Relaxed structures from a DFT study of the reaction Co(iPr-dad)2* → Co(iPr-dad)* + iPr-dad* on Co/Si-terminated CoSi(100) precovered with 5.1 Cl per nm²

They can include metastable forms and reference structures, such as a clean host or a free molecule. Learned potentials proposed many of the starting structures, and made any amorphous part.

A slab (Cl8Co64Si64), relaxed in rev-vdW-DF2 with the first 64 atoms held:
136
Lattice="12.4992 0 0 0 12.4992 0 0 0 30" pbc="T T F"
Co 0 2.219 6
Co 6.25 2.219 6
Co 3.125 5.344 6
Co 9.374 5.344 6
Co 0 8.469 6
Co 6.25 8.469 6
Co 3.125 11.594 6
Co 9.374 11.594 6
Si 0.983 0 6.055
Si 7.232 0 6.055
Si 4.107 3.125 6.055
Si 10.357 3.125 6.055
Si 0.983 6.25 6.055
Si 7.232 6.25 6.055
Si 4.107 9.374 6.055
Si 10.357 9.374 6.055
Si 4.687 0.58 6.874
Si 10.937 0.58 6.874
Co 2.468 1.562 6.929
Co 8.718 1.562 6.929
Si 1.562 3.704 6.874
Si 7.812 3.704 6.874
Co 5.593 4.687 6.929
Co 11.842 4.687 6.929
Si 4.687 6.829 6.874
Si 10.937 6.829 6.874
Co 2.468 7.812 6.929
Co 8.718 7.812 6.929
Si 1.562 9.954 6.874
Si 7.812 9.954 6.874
Co 5.593 10.937 6.929
Co 11.842 10.937 6.929
Co 4.687 2.468 8.21
Co 10.937 2.468 8.21
Co 1.562 5.593 8.21
Co 7.812 5.593 8.21
Co 4.687 8.718 8.21
Co 10.937 8.718 8.21
Co 1.562 11.842 8.21
Co 7.812 11.842 8.21
Si 0.58 1.562 8.264
Si 6.829 1.562 8.264
Si 3.704 4.687 8.264
Si 9.954 4.687 8.264
Si 0.58 7.812 8.264
Si 6.829 7.812 8.264
Si 3.704 10.937 8.264
Si 9.954 10.937 8.264
Co 5.344 0 9.139
Co 11.594 0 9.139
Si 3.125 0.983 9.084
Si 9.374 0.983 9.084
Co 2.219 3.125 9.139
Co 8.469 3.125 9.139
Si 0 4.107 9.084
Si 6.25 4.107 9.084
Co 5.344 6.25 9.139
Co 11.594 6.25 9.139
Si 3.125 7.232 9.084
Si 9.374 7.232 9.084
Co 2.219 9.374 9.139
Co 8.469 9.374 9.139
Si 0 10.357 9.084
Si 6.25 10.357 9.084
Co 0.015 2.213 10.412
Co 6.267 2.216 10.414
Co 9.39 5.347 10.415
Co 3.137 5.364 10.422
Co 0.025 8.471 10.432
Co 6.261 8.471 10.421
Co 3.15 11.593 10.421
Co 9.389 11.585 10.42
Si 4.11 3.124 10.474
Si 10.355 3.116 10.48
Si 7.231 6.239 10.485
Si 0.991 6.262 10.493
Si 4.113 9.356 10.514
Si 10.367 9.363 10.486
Si 0.991 12.494 10.47
Si 7.24 12.484 10.472
Si 10.953 0.55 11.305
Si 4.71 0.562 11.309
Co 2.478 1.541 11.33
Co 8.736 1.514 11.329
Si 1.567 3.689 11.315
Si 7.839 3.673 11.312
Co 5.61 4.643 11.331
Co 11.842 4.658 11.298
Si 4.7 6.813 11.338
Si 10.948 6.812 11.309
Co 8.738 7.791 11.318
Si 1.593 9.936 11.322
Si 7.814 9.919 11.334
Co 5.599 10.926 11.329
Co 11.865 10.892 11.34
Co 2.5 7.807 11.397
Co 4.703 2.475 12.561
Co 10.956 2.483 12.577
Co 1.578 5.61 12.575
Co 7.846 5.589 12.578
Co 11.008 8.736 12.61
Co 7.835 11.833 12.571
Co 1.603 11.868 12.557
Si 6.804 1.52 12.749
Co 4.736 8.736 12.659
Si 0.556 1.54 12.764
Si 9.956 4.645 12.843
Si 3.681 4.678 12.758
Si 0.619 7.789 12.839
Si 6.842 7.755 12.79
Si 3.728 10.925 12.809
Si 9.937 10.896 12.774
Co 8.449 3.026 13.433
Co 5.363 6.156 13.418
Co 11.581 6.181 13.41
Co 11.582 12.432 13.425
Si 3.236 0.899 13.52
Si 9.488 0.89 13.542
Co 2.177 3.072 13.464
Si 6.371 4.004 13.543
Si 0.071 4.057 13.454
Si 9.476 7.151 13.47
Co 8.49 9.232 13.494
Co 2.247 9.335 13.526
Si 0.122 10.304 13.534
Co 5.367 12.381 13.531
Si 6.326 10.285 13.569
Si 3.264 7.152 13.728
Cl 2.465 1.74 15.4
Cl 8.775 1.797 15.441
Cl 5.674 4.878 15.437
Cl 11.864 11.178 15.419
Cl 7.399 9.651 15.456
Cl 2.618 10.002 15.552
Cl 5.489 0.107 15.67
Cl 2.615 6.593 15.666
